First-principles data

Ti4O2PSe in P-6m2
functional: GGA-PBEsol
remark: without LO-TO splitting
highest Γ-point phonon frequency: 459 cm-1

Mg3BN3 in P4/mmm, +2.4% uniaxial strain along [001]
functional: GGA-PBEsol
remark: without LO-TO splitting
highest Γ-point phonon frequency: 1721 cm-1